Calculated properties

KHBr2 (I4/mcm), (100) surface, 10.9 Å film | r²SCAN | E_vac − E_VBM: 7.05 eV
InGa3BP5(11-20) surface (R3m), 7.6 Å film | r²SCAN | E_vac − E_VBM: 5.47 eV